Computed values

Task: estimate the LDA result for Cd2Sn2S3Se (Cm).
Answer: enthalpy of formation -0.6 eV/atom

Task: estimate the PET-OMAD-S (machine-learned potential) result for Mg4TlSb (R-3m).
Answer: enthalpy of formation -0.2 eV/atom